DFT results

m-ZrO2, Nb_Zr-O_i pair, charge -2, spin 1/2, about C1 symmetry, nucleus: Zr with 8 O at 2.08 to 2.52 Å, 3.39 Å from the atom with the most spin
functional: r²SCAN on HSE06 geometries
remark: hardly checked against measurements for such a metal; the isotropic part lacks core polarization; in a test radical the isotropic part was over 25% off the all-electron value
anisotropic component (A∥ − A_iso)/2 of the ⁹¹Zr hyperfine tensor: 0.50 MHz

Hf1 O4 Zr1 in Pc, No. 7, Y_Hf, polar orthorhombic phase, Hf and Zr in alternate (001) planes, charge 0, spin 1/2, about C1 symmetry, nucleus: Zr with 7 O at 2.05 to 2.23 Å, 3.16 Å from the atom with the most spin
functional: DD-PBE0 on HSE06 geometries
remark: a lower, rearranged state exists; the defect's images may have set the spin's place; the isotropic part lacks core polarization
anisotropic component (A∥ − A_iso)/2 of the ⁹¹Zr hyperfine tensor: -0.37 MHz